{"compound": "CsZnBr3", "space_group": "C2/m", "method": "DFT-PBEsol", "transverse wave speed cT in a polycrystalline solid [km s⁻¹]": 0.992, "Debye temperature from elastic constants [K]": 101.0}
{"compound": "Hf2Zr2N3(110) slab", "space_group": "C2/m, monoclinic", "system": "9.2-Å-thick slab", "method": "DFT-HSE06", "remark": "doubtful: it includes the strain energy of another functional's geometry", "surface energy per unit area [J m⁻²]": 2.43}